Computed values

Crystal; Space group; Method; Result; measured
Ni2In-type MnCoGe; -; r²SCAN; mean atomic volume 12.7 Å^3/atom; -
Ba2 O6 Sn1 Zr1; Fm-3m; r²SCAN; calculated Kane energy at the minimum direct band gap 0.00 eV; -
iron vanadate-IV; -; r²SCAN+U; "volumetric mass density 4.76 g/cm^3; decomposition energy (negative if stable) 31 meV atom⁻¹"; FeVO4 (P-1): density = 3.6 g/cm³
Be1 Mo1 S1 Se2; P3m1; HSE06+D3; formation enthalpy -0.82 eV per atom; -
Al2 As1 Ga1 S3; Pmm2; r²SCAN+rVV10 with independent particles and HSE06's gap, at 589 nm; "birefringence at 589 nm (if below the direct band gap) 0.031; index of refraction at λ = 589 nm (if hν is below the direct bandgap) 2.50"; -
CaHfO₃ (calcium hafnate); R3c; r²SCAN; "volumetric mass density 6.81 g/cm^3; decomposition energy (negative if stable) 16 meV atom⁻¹; cohesion energy 7.03 eV per atom"; -
K2HfS2F2; C2/m; HSE06; calculated smallest direct gap 2.98 eV; -
B2 Li1 Na5 P4; P2₁; r²SCAN+rVV10; "volumetric mass density 1.75 g/cm^3; decomposition energy (negative if stable) 43 meV atom⁻¹; cohesion energy 3.32 eV per atom"; -